compound & symmetry & theory & result \\
\hline
Ca$_4$Pb$_4$Mg$_4$W$_3$TeO$_{24}$ & P1 & r2SCAN+U, scaled to measurement & energy of Mn²⁺'s emission from r2SCAN+U 1.60 eV \\
Sb3SeBr7 & P3m1 & optB86b-vdW & volume 32.4 Å³/atom \\